DFT results

formula & symmetry & system & theory & Bader charge on Ar [e] & Ar Bader volume [Å3] \\
\hline
RhAl & Pm-3m & Ar migration by the interstitial mechanism, at the highest saddle for diffusion in three dimensions, Ar next to 4 Al and 2 Rh & r2SCAN meta-GGA & -0.48 & 13.3 \\
titanium carbide & Fm$\bar{3}$m & Ar$_{\mathrm{i}}$ migration, Ar on the C site with that atom kicked out in the ground state, at the highest saddle point for 3D diffusion, where Ar has 3 Ti and 4 C neighbors and host C is off-lattice & r2SCAN meta-GGA & -0.27 & 15.0 \\